{"compound": "Y4SiGeSe2", "space_group": "Cmmm", "method": "DFT (PBEsol)", "mean atomic volume [Å³/atom]": 23.5}
{"compound": "Pt2Cu3 intermetallic", "space_group": "I4/mmm", "method": "EAM (force field)", "remark": "doubtful: it relaxed to a cell whose proportions differ from the given one's by over 8%", "mean atomic volume [Å³/atom]": 12.4}